DFT results

| formula | system | functional | remark | result |
|---|---|---|---|---|
| bare (110)-oriented molybdenum surface | Hf atom (bonded to 4 O, and to Mo of the surface) of intact adsorbed Hf(OEt)4, at a coverage of 0.65/nm² | PBEsol ΔSCF on r2SCAN+rVV10 geometries | not checked against measurements; less sure for a transition metal in a compound | core-level Hf 4f7/2 binding-energy shift (relative to Hf bonded to 4 O in gaseous Hf(OEt)4, after adding the adsorbate-free surface's work function) -1.29 eV |
| hydroxylated monoclinic HfO2(-111) surface (2.3 terminal OH/nm², 2.3 bridging OH/nm²) | Hf atom (bonded to 4 N, and to O of the surface) of intact adsorbed Hf(NEt2)4, at a coverage of 0.57/nm² | HSE06 ΔSCF on r2SCAN+rVV10 geometries | its lab check passed, but had no case like this; at best metastable, as a reacted form is lower; less sure for a transition metal in a compound | Hf 4f7/2 relative binding energy (substrate line set to zero) -1.44 eV |